Relaxed structures from a DFT study of Sc on Si's site at the C core of the basal 90° Shockley partial in SiC (P63mc)

They can include metastable forms and reference structures, such as a clean host or a free molecule. Learned potentials proposed many of the starting structures, and made any amorphous part.

The defect in the dipole's cell (C448ScSi447, charge +1), relaxed in r2SCAN:
896
Lattice="19.5304 -20.1947 -1.4829 17.7455 20.1947 1.5496 0 0 12.3107" pbc="T T T"
C 7.019 -2.969 -0.067
Si 5.338 -2.249 -0.09
C 19.1 -17.969 -0.028
Si 20.901 -17.344 -0.028
C 20.982 -15.451 -0.006
C 15.688 -15.424 -0.012
Si 17.464 -14.8 -0.006
Si 22.776 -14.826 0
C 17.499 -12.908 0.015
C 22.814 -12.92 0.024
Si 15.737 -12.275 0.015
Si 21.042 -12.286 0.022
Si 26.387 -12.307 0.044
C 10.428 -10.418 0.025
C 15.736 -10.397 0.033
C 21.051 -10.391 0.039
C 26.397 -10.39 0.05
Si 13.963 -9.779 0.033
Si 19.272 -9.76 0.04
Si 24.617 -9.746 0.048
C 8.647 -7.957 0.009
C 29.972 -7.82 0.05
Si 10.421 -7.363 0.038
C 31.811 -5.314 0.028
Si 6.937 -4.85 -0.024
Si 28.177 -4.578 0.034
C 33.733 -2.81 -0.003
C 28.167 -2.601 0
Si 31.967 -2.152 -0.019
C 13.941 -7.902 0.051
C 19.25 -7.864 0.057
C 24.614 -7.828 0.062
Si 15.698 -7.262 0.056
Si 21.021 -7.231 0.063
Si 26.397 -7.178 0.063
C 10.414 -5.518 0.061
C 15.649 -5.383 0.077
C 20.969 -5.339 0.082
C 26.383 -5.255 0.076
Si 12.143 -4.824 0.078
Si 17.395 -4.73 0.083
Si 22.737 -4.694 0.089
C 12.093 -2.95 0.119
C 17.289 -2.838 0.103
C 22.623 -2.799 0.117
Si 10.332 -2.416 0.146
Si 15.494 -2.221 0.112
Si 20.794 -2.188 0.11
Si 26.225 -2.08 0.124
C 15.303 -0.334 0.116
C 20.583 -0.304 0.127
Si 18.776 0.322 0.115
Si 13.472 0.268 0.172
Si 24.042 0.37 0.182
C 25.835 -0.223 0.287
C 9.911 -0.627 0.385
C 8.386 -0.547 1.16
C 29.619 -0.198 1.306
C 2.934 -0.318 1.423
Si 4.767 0.295 1.378
Si 31.407 0.389 1.427
C 4.939 2.185 1.44
Si 6.781 2.768 1.445
Si 18.244 -17.331 1.512
C 23.656 -15.471 1.536
C 18.326 -15.441 1.531
Si 14.834 -14.774 1.529
Si 20.11 -14.811 1.536
Si 7.764 -7.358 1.541
C 7.776 -5.505 1.526
C 4.435 -2.876 1.458
C 30.994 -2.758 1.531
Si 7.899 -2.389 1.458
Si 2.712 -2.213 1.459
Si 34.665 -2.185 1.531
Si 29.206 -2.058 1.499
C 34.867 -0.29 1.5
Si 36.679 0.335 1.51
C 31.585 2.275 1.502
Si 33.361 2.885 1.515
Si 28.166 3.027 1.521
C 6.822 4.68 1.498
C 28.179 4.87 1.541
Si 8.625 5.312 1.548
Si 29.949 5.454 1.539
C 8.633 7.238 1.55
C 12.207 9.787 1.547
Si 10.429 10.443 1.541
Si 15.776 10.41 1.549
C 15.799 12.313 1.531
C 21.099 12.284 1.537
Si 17.583 12.933 1.529
Si 22.871 12.887 1.539
Si 12.242 12.976 1.527
C 17.642 14.826 1.51
C 22.909 14.765 1.519
Si 14.098 15.485 1.505
Si 19.433 15.452 1.507
C 19.551 17.35 1.479
Si 17.808 17.996 1.478
C 14.856 -12.894 1.551
C 20.15 -12.913 1.557
C 25.488 -12.941 1.577
Si 13.092 -12.271 1.552
Si 18.383 -12.282 1.557
Si 23.712 -12.294 1.568
C 13.088 -10.407 1.568
C 18.388 -10.395 1.575
C 23.724 -10.388 1.583
Si 11.313 -9.808 1.567
Si 16.614 -9.765 1.576
Si 21.941 -9.755 1.582
Si 27.29 -9.744 1.592
C 11.302 -7.949 1.579
C 16.589 -7.877 1.594
C 21.927 -7.85 1.599
C 27.295 -7.815 1.599
Si 13.054 -7.299 1.592
Si 18.352 -7.244 1.6
Si 23.705 -7.21 1.604
Si 29.078 -7.171 1.587
C 13.021 -5.426 1.617
C 18.297 -5.357 1.62
C 23.665 -5.31 1.623
C 29.091 -5.235 1.575
Si 9.539 -4.935 1.598
Si 14.762 -4.762 1.622
Si 20.054 -4.715 1.626
Si 30.922 -4.661 1.563
Si 25.443 -4.65 1.625
C 14.674 -2.887 1.65
C 19.94 -2.822 1.648
Si 18.13 -2.203 1.646
C 15.94 2.201 1.635
C 21.251 2.229 1.638
C 10.478 2.293 1.589
C 26.43 2.392 1.628
Si 12.288 2.807 1.608
Si 17.7 2.837 1.629
Si 22.984 2.88 1.636
C 12.251 4.71 1.589
C 17.616 4.726 1.604
C 22.922 4.761 1.607
Si 14.026 5.348 1.591
Si 19.378 5.365 1.602
Si 24.662 5.433 1.593
C 13.997 7.254 1.572
C 19.34 7.258 1.58
C 24.643 7.299 1.578
C 29.954 7.32 1.56
Si 12.206 7.874 1.563
Si 17.558 7.881 1.575
Si 22.867 7.894 1.578
Si 28.18 7.922 1.564
C 17.55 9.772 1.556
C 22.855 9.764 1.563
Si 21.087 10.397 1.556
Si 26.396 10.377 1.567
C 9.551 -3.107 1.657
C 25.351 -2.747 1.66
Si 12.901 -2.267 1.655
Si 23.486 -2.161 1.66
C 12.76 -0.439 1.698
C 17.935 -0.318 1.659
C 23.22 -0.28 1.708
Si 16.119 0.306 1.662
Si 21.417 0.339 1.671
Si 26.614 0.549 1.849
Sc 10.705 0.215 2.09
Si 7.499 0.207 2.797
Si 28.818 0.556 2.783
C 5.623 -0.363 2.894
C 19.099 -17.97 3.048
Si 20.9 -17.345 3.049
Si 6.93 -4.867 3.049
C 7.004 -2.994 3.002
Si 5.328 -2.26 2.986
C 32.206 -0.262 2.994
Si 2.072 0.322 2.967
Si 34.026 0.353 3.034
C 7.687 2.106 2.988
C 2.239 2.213 2.99
C 29.008 2.393 3.039
Si 4.055 2.827 2.985
Si 30.767 2.949 3.042
Si 5.93 5.336 3.037
C 14.973 14.844 3.048
Si 22.068 15.421 3.048
Si 16.776 15.466 3.045
C 16.89 17.365 3.021
C 20.982 -15.451 3.071
C 15.686 -15.424 3.067
Si 17.463 -14.8 3.072
Si 22.776 -14.826 3.078
C 17.498 -12.908 3.092
C 22.814 -12.921 3.101
Si 15.737 -12.275 3.093
Si 21.041 -12.286 3.1
Si 26.386 -12.307 3.124
C 10.428 -10.418 3.103
C 15.736 -10.398 3.111
C 21.051 -10.391 3.117
C 26.396 -10.39 3.128
Si 13.963 -9.779 3.111
Si 19.272 -9.76 3.118
Si 24.617 -9.746 3.126
C 8.646 -7.956 3.087
C 13.941 -7.902 3.129
C 19.251 -7.864 3.136
C 24.614 -7.829 3.14
C 29.972 -7.821 3.127
Si 10.419 -7.363 3.117
Si 15.698 -7.261 3.137
Si 21.022 -7.231 3.141
Si 26.397 -7.18 3.141
C 10.407 -5.513 3.143
C 31.809 -5.312 3.106
Si 28.176 -4.585 3.11
C 33.727 -2.807 3.075
C 28.164 -2.607 3.076
Si 31.958 -2.154 3.059
C 34.199 2.24 3.055
Si 9.536 2.763 3.099
C 9.516 4.677 3.122
C 14.935 4.712 3.138
C 20.277 4.737 3.146
C 25.548 4.831 3.134
C 30.811 4.817 3.074
Si 11.322 5.315 3.119
Si 16.708 5.353 3.137
Si 22.029 5.383 3.141
Si 27.302 5.468 3.09
C 11.311 7.236 3.104
C 16.671 7.253 3.116
C 21.996 7.266 3.12
C 27.295 7.324 3.102
Si 9.529 7.875 3.091
Si 14.886 7.879 3.11
Si 20.218 7.884 3.116
Si 25.519 7.912 3.113
C 9.536 9.797 3.081
C 14.882 9.778 3.092
C 20.206 9.767 3.098
C 25.51 9.77 3.107
Si 13.105 10.421 3.085
Si 18.437 10.404 3.091
Si 23.735 10.383 3.1
C 13.126 12.334 3.069
C 18.456 12.3 3.071
C 23.736 12.255 3.083
Si 14.919 12.946 3.066
Si 20.232 12.918 3.071
C 20.287 14.807 3.05
C 15.647 -5.381 3.161
C 20.97 -5.339 3.161
C 26.382 -5.257 3.154
Si 12.133 -4.817 3.155
Si 17.394 -4.73 3.163
Si 22.737 -4.695 3.168
C 12.06 -2.919 3.195
C 17.284 -2.838 3.186
C 22.626 -2.799 3.197
Si 10.27 -2.468 3.236
Si 15.487 -2.224 3.189
Si 20.795 -2.189 3.19
Si 26.227 -2.092 3.198
C 15.287 -0.336 3.226
C 20.587 -0.304 3.21
Si 13.462 0.266 3.225
Si 18.775 0.323 3.198
C 13.231 2.167 3.168
C 18.608 2.215 3.174
C 23.87 2.262 3.183
Si 15.013 2.817 3.163
Si 20.356 2.852 3.172
Si 25.568 2.976 3.158
Si 24.035 0.375 3.253
C 25.844 -0.225 3.351
C 9.632 -0.691 3.839
C 8.196 -0.621 4.307
C 29.531 -0.194 4.397
C 4.431 -2.88 4.538
Si 2.708 -2.216 4.537
C 2.926 -0.32 4.499
Si 4.753 0.292 4.462
Si 31.401 0.405 4.518
C 4.935 2.182 4.518
Si 6.774 2.772 4.529
C 18.003 19.892 4.529
Si 18.245 -17.331 4.589
C 23.654 -15.471 4.614
C 18.326 -15.441 4.608
Si 14.835 -14.774 4.609
Si 20.11 -14.811 4.613
C 14.856 -12.895 4.629
C 20.15 -12.913 4.634
Si 13.092 -12.271 4.63
Si 18.383 -12.282 4.635
Si 23.711 -12.294 4.646
C 13.087 -10.407 4.646
Si 11.313 -9.808 4.645
Si 7.762 -7.361 4.621
C 7.769 -5.505 4.609
Si 30.92 -4.66 4.641
C 30.986 -2.751 4.61
Si 7.825 -2.455 4.567
Si 34.665 -2.185 4.607
Si 29.188 -2.075 4.584
C 34.871 -0.29 4.573
Si 36.681 0.335 4.584
C 31.576 2.281 4.582
Si 33.361 2.887 4.594
Si 28.174 3.022 4.596
C 6.817 4.681 4.577
C 28.18 4.863 4.62
Si 8.62 5.31 4.64
Si 29.95 5.453 4.617
C 8.631 7.236 4.633
C 13.991 7.243 4.65
C 29.954 7.318 4.638
Si 12.204 7.87 4.642
Si 28.18 7.922 4.641
C 12.207 9.784 4.626
C 17.55 9.772 4.633
C 22.855 9.763 4.641
Si 10.43 10.442 4.619
Si 15.776 10.41 4.627
Si 21.086 10.395 4.634
Si 26.396 10.377 4.645
C 15.799 12.313 4.608
C 21.096 12.281 4.614
Si 17.583 12.932 4.607
Si 22.867 12.882 4.617
Si 12.241 12.976 4.605
C 17.642 14.826 4.587
C 22.903 14.758 4.596
Si 14.096 15.486 4.583
Si 19.433 15.451 4.584
C 19.551 17.349 4.555
Si 17.808 17.996 4.554
C 25.486 -12.942 4.655
C 18.388 -10.395 4.652
C 23.724 -10.388 4.66
Si 16.614 -9.765 4.654
Si 21.941 -9.755 4.66
Si 27.29 -9.745 4.67
C 11.301 -7.948 4.656
C 16.589 -7.877 4.673
C 21.928 -7.85 4.677
C 27.295 -7.816 4.676
Si 13.052 -7.297 4.668
Si 18.352 -7.244 4.678
Si 23.706 -7.211 4.682
Si 29.079 -7.173 4.665
C 13.014 -5.421 4.691
C 18.297 -5.356 4.698
C 23.667 -5.309 4.701
C 29.09 -5.236 4.652
Si 9.535 -4.944 4.691
Si 14.749 -4.752 4.699
Si 20.054 -4.715 4.704
Si 25.446 -4.651 4.704
C 14.641 -2.857 4.724
C 19.938 -2.821 4.726
C 25.36 -2.745 4.741
Si 12.85 -2.261 4.744
Si 18.128 -2.202 4.725
Si 23.492 -2.162 4.74
C 17.933 -0.316 4.741
Si 16.118 0.31 4.749
C 10.501 2.099 4.699
C 15.937 2.203 4.712
C 21.255 2.229 4.716
C 26.439 2.383 4.706
Si 12.308 2.774 4.701
Si 17.7 2.838 4.706
Si 22.987 2.882 4.715
C 12.234 4.677 4.668
C 17.615 4.727 4.682
C 22.924 4.761 4.684
Si 14.02 5.334 4.67
Si 19.378 5.366 4.679
Si 24.663 5.432 4.671
C 19.339 7.257 4.658
C 24.644 7.298 4.655
Si 17.557 7.88 4.652
Si 22.867 7.893 4.656
C 9.521 -3.112 4.772
C 12.538 -0.375 4.8
C 23.241 -0.279 4.791
Si 21.425 0.34 4.752
Si 26.561 0.556 4.891
Si 10.677 0.222 5.04
Si 7.428 0.2 5.884
C 5.588 -0.367 5.989
Si 2.069 0.321 6.047
Si 28.9 0.568 5.951
C 19.1 -17.97 6.126
Si 20.9 -17.345 6.128
C 20.982 -15.451 6.149
C 15.688 -15.424 6.144
Si 6.92 -4.876 6.143
C 6.978 -3.011 6.113
Si 5.311 -2.264 6.078
Si 31.961 -2.153 6.136
C 32.218 -0.26 6.061
Si 34.033 0.353 6.105
C 7.672 2.1 6.059
C 2.237 2.212 6.067
C 34.2 2.24 6.131
C 29 2.394 6.13
Si 4.052 2.827 6.064
Si 30.774 2.953 6.132
Si 5.927 5.336 6.115
C 13.126 12.333 6.146
C 18.455 12.299 6.149
Si 14.919 12.946 6.143
Si 20.231 12.916 6.149
C 14.973 14.845 6.125
C 20.285 14.806 6.128
Si 22.065 15.416 6.127
Si 16.776 15.466 6.122
C 16.89 17.365 6.098
Si 17.464 -14.799 6.15
Si 22.775 -14.826 6.156
C 17.499 -12.908 6.17
C 22.813 -12.92 6.179
Si 15.737 -12.275 6.171
Si 21.041 -12.286 6.177
Si 26.387 -12.312 6.2
C 10.428 -10.418 6.18
C 15.735 -10.397 6.188
C 21.051 -10.39 6.195
C 26.398 -10.393 6.205
Si 13.963 -9.778 6.188
Si 19.272 -9.76 6.195
Si 24.618 -9.748 6.203
C 8.646 -7.957 6.165
C 13.94 -7.9 6.204
C 19.251 -7.864 6.213
C 24.615 -7.83 6.217
C 29.973 -7.82 6.205
Si 10.42 -7.365 6.197
Si 15.696 -7.258 6.212
Si 21.022 -7.231 6.218
Si 26.398 -7.181 6.219
C 10.412 -5.518 6.224
C 15.643 -5.374 6.234
C 20.97 -5.339 6.238
C 26.384 -5.257 6.232
C 31.81 -5.312 6.182
Si 12.136 -4.82 6.237
Si 17.391 -4.727 6.239
Si 22.738 -4.695 6.245
Si 28.18 -4.589 6.192
C 33.729 -2.807 6.151
C 28.174 -2.615 6.161
C 18.609 2.215 6.25
Si 9.532 2.699 6.211
Si 15.018 2.819 6.246
Si 20.358 2.853 6.249
C 9.523 4.631 6.189
C 14.934 4.711 6.216
C 20.277 4.737 6.223
C 25.551 4.829 6.21
C 30.809 4.817 6.154
Si 11.319 5.299 6.201
Si 16.708 5.354 6.215
Si 22.029 5.383 6.219
Si 27.303 5.469 6.17
C 11.309 7.225 6.181
C 16.671 7.253 6.194
C 21.996 7.266 6.198
C 27.296 7.325 6.178
Si 9.529 7.873 6.17
Si 14.884 7.874 6.187
Si 20.218 7.883 6.194
Si 25.519 7.912 6.19
C 9.537 9.796 6.159
C 14.882 9.775 6.168
C 20.206 9.766 6.176
C 25.51 9.77 6.185
Si 13.105 10.42 6.162
Si 18.436 10.403 6.169
Si 23.735 10.382 6.178
C 23.734 12.253 6.161
C 12.073 -2.932 6.279
C 17.275 -2.835 6.259
C 22.627 -2.799 6.273
Si 10.308 -2.413 6.326
Si 15.475 -2.219 6.266
Si 20.796 -2.189 6.267
Si 26.251 -2.098 6.28
C 15.246 -0.334 6.286
C 20.59 -0.304 6.285
Si 13.413 0.282 6.327
Si 18.777 0.324 6.274
Si 24.063 0.386 6.334
C 13.24 2.173 6.257
C 23.878 2.264 6.26
Si 25.576 2.974 6.257
C 25.934 -0.218 6.442
C 9.869 -0.577 6.659
C 8.304 -0.569 7.281
C 29.62 -0.2 7.484
Si 4.74 0.294 7.546
C 4.422 -2.88 7.624
Si 7.88 -2.405 7.62
Si 2.703 -2.215 7.62
C 2.918 -0.319 7.583
C 34.873 -0.29 7.648
Si 31.425 0.394 7.6
C 4.931 2.184 7.597
Si 6.772 2.772 7.607
C 19.549 17.349 7.634
Si 17.807 17.995 7.632
C 18.001 19.892 7.605
Si 18.247 -17.331 7.668
C 23.654 -15.469 7.691
C 18.327 -15.441 7.686
Si 14.836 -14.773 7.687
Si 20.111 -14.811 7.691
C 14.857 -12.894 7.707
C 20.15 -12.913 7.712
C 25.486 -12.941 7.731
Si 13.093 -12.27 7.708
Si 18.383 -12.282 7.712
Si 23.711 -12.293 7.723
C 13.088 -10.407 7.723
C 18.388 -10.394 7.73
C 23.724 -10.387 7.738
Si 11.314 -9.81 7.723
Si 16.613 -9.764 7.731
Si 21.941 -9.754 7.737
Si 27.29 -9.745 7.747
C 11.303 -7.951 7.734
C 16.588 -7.875 7.748
Si 7.765 -7.358 7.701
Si 13.054 -7.299 7.746
Si 29.08 -7.172 7.744
C 7.777 -5.505 7.689
C 29.093 -5.236 7.733
Si 30.924 -4.662 7.72
C 30.997 -2.758 7.69
Si 34.667 -2.185 7.685
Si 29.209 -2.068 7.664
Si 36.682 0.334 7.662
C 31.585 2.278 7.661
Si 33.364 2.886 7.674
Si 28.165 3.03 7.699
C 6.817 4.68 7.652
C 12.236 4.676 7.749
C 28.18 4.871 7.7
Si 8.625 5.292 7.713
Si 14.02 5.334 7.75
Si 29.95 5.456 7.7
C 8.635 7.225 7.705
C 13.991 7.242 7.728
C 19.339 7.257 7.736
C 24.644 7.299 7.732
C 29.954 7.32 7.716
Si 12.203 7.867 7.719
Si 17.557 7.88 7.73
Si 22.868 7.893 7.733
Si 28.18 7.922 7.72
C 12.206 9.783 7.702
C 17.549 9.772 7.711
C 22.855 9.763 7.719
Si 10.43 10.443 7.696
Si 15.775 10.409 7.704
Si 21.085 10.394 7.712
Si 26.396 10.377 7.723
C 15.798 12.312 7.685
C 21.094 12.279 7.693
Si 17.582 12.932 7.684
Si 22.865 12.878 7.696
Si 12.241 12.977 7.682
C 17.641 14.825 7.664
C 22.896 14.752 7.676
Si 14.097 15.486 7.66
Si 19.431 15.451 7.662
C 21.928 -7.85 7.754
C 27.295 -7.816 7.754
Si 18.352 -7.243 7.754
Si 23.706 -7.21 7.759
C 13.018 -5.425 7.77
C 18.295 -5.355 7.774
C 23.667 -5.309 7.777
Si 9.54 -4.926 7.764
Si 14.751 -4.752 7.778
Si 20.053 -4.715 7.78
Si 25.447 -4.649 7.781
C 9.551 -3.095 7.832
C 14.649 -2.859 7.805
C 19.937 -2.821 7.8
C 25.362 -2.743 7.813
Si 12.865 -2.26 7.829
Si 18.125 -2.202 7.799
Si 23.496 -2.163 7.813
C 17.924 -0.316 7.809
Si 16.104 0.309 7.819
Si 21.433 0.341 7.821
C 10.507 2.091 7.795
C 15.939 2.202 7.789
C 21.257 2.229 7.791
C 26.436 2.39 7.797
Si 12.304 2.773 7.79
Si 17.701 2.838 7.784
Si 22.989 2.88 7.797
C 17.615 4.726 7.758
C 22.924 4.76 7.761
Si 19.378 5.365 7.757
Si 24.664 5.432 7.75
C 12.575 -0.375 7.901
C 23.254 -0.28 7.858
Si 10.707 0.194 8.077
Si 26.642 0.553 8.057
Si 7.487 0.209 8.928
C 5.616 -0.361 9.049
Si 28.842 0.556 8.993
Si 5.329 -2.255 9.146
C 32.238 -0.263 9.143
Si 2.07 0.322 9.129
C 7.683 2.107 9.131
C 2.238 2.213 9.146
Si 4.053 2.828 9.143
C 19.101 -17.969 9.205
Si 20.901 -17.344 9.206
C 20.982 -15.45 9.227
C 15.69 -15.424 9.222
Si 17.464 -14.8 9.228
Si 22.776 -14.825 9.234
C 17.499 -12.908 9.248
Si 15.738 -12.275 9.248
C 8.647 -7.957 9.244
Si 6.932 -4.857 9.212
C 7.006 -2.982 9.17
C 33.734 -2.81 9.23
C 28.171 -2.6 9.236
Si 31.969 -2.153 9.216
Si 34.04 0.351 9.185
C 34.205 2.24 9.209
C 29.014 2.399 9.206
Si 30.772 2.95 9.21
C 30.814 4.819 9.232
Si 5.927 5.336 9.193
Si 27.3 5.47 9.25
Si 9.53 7.875 9.243
C 9.537 9.797 9.234
C 14.882 9.776 9.245
Si 13.105 10.42 9.238
Si 18.436 10.403 9.247
C 13.126 12.334 9.223
C 18.454 12.299 9.227
C 23.736 12.255 9.239
Si 14.919 12.946 9.221
Si 20.23 12.916 9.227
C 14.973 14.844 9.202
C 20.283 14.805 9.207
Si 22.062 15.417 9.208
Si 16.777 15.466 9.2
C 16.891 17.365 9.176
C 22.814 -12.92 9.257
Si 21.041 -12.286 9.255
Si 26.386 -12.306 9.276
C 10.428 -10.418 9.258
C 15.736 -10.397 9.265
C 21.051 -10.39 9.272
C 26.396 -10.389 9.283
Si 13.964 -9.779 9.266
Si 19.272 -9.76 9.273
Si 24.617 -9.745 9.281
C 13.942 -7.902 9.282
C 19.251 -7.863 9.29
C 24.614 -7.828 9.295
C 29.973 -7.82 9.283
Si 10.421 -7.364 9.272
Si 15.697 -7.259 9.29
Si 21.022 -7.231 9.296
Si 26.398 -7.178 9.296
C 10.414 -5.518 9.295
C 15.645 -5.376 9.311
C 20.97 -5.338 9.314
C 26.383 -5.254 9.31
C 31.812 -5.314 9.261
Si 12.139 -4.821 9.315
Si 17.393 -4.728 9.317
Si 22.738 -4.694 9.322
Si 28.179 -4.58 9.269
C 17.281 -2.836 9.337
C 22.627 -2.798 9.347
Si 15.483 -2.219 9.346
Si 20.797 -2.188 9.34
Si 18.78 0.324 9.343
C 13.247 2.173 9.337
C 18.61 2.215 9.325
C 23.87 2.26 9.34
Si 9.546 2.699 9.295
Si 15.02 2.819 9.325
Si 20.358 2.852 9.326
Si 25.568 2.975 9.333
C 9.525 4.636 9.266
C 14.936 4.712 9.294
C 20.278 4.737 9.299
C 25.547 4.832 9.29
Si 11.32 5.302 9.28
Si 16.709 5.354 9.293
Si 22.03 5.383 9.297
C 11.309 7.227 9.259
C 16.671 7.253 9.271
C 21.996 7.266 9.275
C 27.295 7.327 9.257
Si 14.884 7.875 9.265
Si 20.218 7.883 9.272
Si 25.519 7.912 9.268
C 20.206 9.766 9.254
C 25.51 9.77 9.263
Si 23.735 10.383 9.256
C 12.085 -2.936 9.357
Si 10.322 -2.408 9.397
Si 26.229 -2.08 9.361
C 15.264 -0.334 9.367
C 20.594 -0.304 9.353
Si 13.434 0.279 9.416
Si 24.054 0.371 9.423
C 25.847 -0.223 9.529
C 9.903 -0.57 9.701
C 8.319 -0.556 10.35
C 29.627 -0.196 10.548
Si 4.769 0.295 10.619
Si 18.246 -17.331 10.745
C 4.436 -2.874 10.697
Si 7.901 -2.391 10.689
Si 2.712 -2.213 10.696
Si 29.21 -2.054 10.737
C 2.934 -0.317 10.659
C 34.877 -0.291 10.73
Si 36.683 0.335 10.742
Si 31.416 0.388 10.669
C 4.938 2.186 10.673
C 31.589 2.275 10.737
Si 6.78 2.772 10.682
C 6.819 4.683 10.727
C 17.641 14.826 10.743
Si 14.099 15.485 10.738
Si 19.431 15.451 10.741
C 19.548 17.349 10.715
Si 17.807 17.996 10.712
C 18.001 19.892 10.686
C 23.656 -15.47 10.769
C 18.328 -15.441 10.764
Si 14.835 -14.774 10.763
Si 20.111 -14.811 10.769
C 14.857 -12.894 10.784
C 20.151 -12.913 10.79
C 25.488 -12.941 10.809
Si 13.093 -12.27 10.785
Si 18.384 -12.282 10.79
Si 23.712 -12.294 10.801
C 13.089 -10.407 10.801
C 18.388 -10.394 10.808
C 23.724 -10.387 10.816
Si 11.314 -9.809 10.8
Si 16.614 -9.765 10.808
Si 21.941 -9.754 10.815
Si 27.29 -9.743 10.825
C 11.303 -7.95 10.811
C 16.589 -7.877 10.825
C 21.927 -7.85 10.832
C 27.295 -7.814 10.832
Si 7.765 -7.354 10.776
Si 13.055 -7.301 10.823
Si 18.352 -7.243 10.832
Si 23.705 -7.21 10.837
Si 29.079 -7.17 10.821
C 7.777 -5.5 10.762
C 13.022 -5.431 10.847
C 29.092 -5.233 10.809
Si 9.543 -4.929 10.832
Si 30.924 -4.661 10.797
C 30.998 -2.758 10.766
Si 34.668 -2.185 10.764
Si 33.364 2.885 10.75
Si 28.167 3.026 10.764
C 12.238 4.68 10.826
C 17.618 4.727 10.836
C 22.922 4.76 10.839
C 28.179 4.87 10.776
Si 8.622 5.314 10.78
Si 14.021 5.335 10.828
Si 19.379 5.366 10.834
Si 24.661 5.434 10.827
Si 29.95 5.454 10.775
C 8.631 7.241 10.776
C 13.993 7.245 10.806
C 19.34 7.258 10.813
C 24.642 7.3 10.81
C 29.954 7.32 10.794
Si 12.205 7.872 10.796
Si 17.558 7.881 10.808
Si 22.867 7.894 10.811
Si 28.18 7.922 10.797
C 12.207 9.786 10.779
C 17.55 9.772 10.788
C 22.854 9.764 10.797
Si 10.43 10.443 10.773
Si 15.776 10.41 10.781
Si 21.086 10.396 10.79
Si 26.396 10.377 10.801
C 15.798 12.313 10.763
C 21.097 12.282 10.77
Si 17.583 12.932 10.762
Si 22.869 12.885 10.773
Si 12.242 12.976 10.76
C 22.905 14.761 10.753
C 18.297 -5.356 10.851
C 23.665 -5.309 10.855
Si 14.754 -4.754 10.856
Si 20.055 -4.715 10.857
Si 25.444 -4.648 10.859
C 9.56 -3.108 10.895
C 14.658 -2.863 10.883
C 19.941 -2.821 10.877
C 25.353 -2.746 10.894
Si 12.873 -2.261 10.906
Si 18.132 -2.202 10.876
Si 23.488 -2.159 10.893
C 17.943 -0.316 10.881
C 23.222 -0.28 10.941
Si 16.13 0.309 10.891
Si 21.421 0.339 10.903
C 10.509 2.097 10.874
C 15.945 2.203 10.866
C 21.25 2.229 10.87
C 26.432 2.39 10.868
Si 12.305 2.771 10.868
Si 17.703 2.838 10.861
Si 22.984 2.879 10.872
C 12.596 -0.378 10.977
Si 26.625 0.545 11.111
Si 10.718 0.188 11.151
Si 7.538 0.217 12.018
Si 28.832 0.549 12.043
C 5.643 -0.357 12.132
C 32.236 -0.263 12.22
Si 2.074 0.323 12.204
C 7.694 2.119 12.21
C 2.24 2.214 12.224
Si 4.056 2.828 12.219
Si 34.035 0.351 12.262
C 34.205 2.24 12.287
C 29.01 2.394 12.278
Si 30.769 2.947 12.281
C 9.516 4.681 12.32
C 30.813 4.817 12.308
Si 5.931 5.335 12.269
Si 27.299 5.47 12.324
C 11.311 7.239 12.335
C 16.673 7.255 12.349
C 27.294 7.326 12.334
Si 9.529 7.877 12.32
Si 14.887 7.879 12.341
Si 20.218 7.884 12.35
Si 25.518 7.913 12.346
C 9.536 9.799 12.312
C 14.883 9.778 12.323
C 20.206 9.767 12.332
C 25.509 9.77 12.341
Si 13.105 10.421 12.316
Si 18.437 10.404 12.325
Si 23.736 10.384 12.333
C 13.126 12.334 12.302
C 18.456 12.301 12.305
C 23.737 12.256 12.316
Si 14.919 12.946 12.299
Si 20.232 12.918 12.305
C 14.974 14.843 12.281
C 20.287 14.808 12.284
Si 22.069 15.422 12.283
Si 16.777 15.466 12.278
C 16.891 17.364 12.255
C 13.253 2.174 12.412
C 18.607 2.214 12.405
C 23.867 2.26 12.416
Si 9.551 2.757 12.357
Si 15.02 2.82 12.401
Si 20.355 2.852 12.404
Si 25.566 2.975 12.4
C 14.94 4.716 12.371
C 20.277 4.737 12.378
C 25.545 4.833 12.366
Si 11.319 5.318 12.352
Si 16.711 5.355 12.369
Si 22.029 5.383 12.374
C 21.996 7.267 12.353
C 18.003 19.893 13.764
